Simulation summary

Rh growth on Rh(111) by thermal ALD with cyclopentadienylrhodium dicarbonyl followed by O₂ and then H₂, doses: 10 Pa for 2 s then 100 Pa for 10 s then 100 Pa for 10 s, with 5 s purges by a mean-field microkinetic model on RPBE//rev-vdW-DF2 (worse than guessing on published processes) (remark: this model missed its lab check; the model has no sink for the precursor's carbon, so any that stays limits growth; self-limited growth, with solid C favoured) => net growth per cycle (GPC) of Rh at 200 °C 2.1 atoms/nm²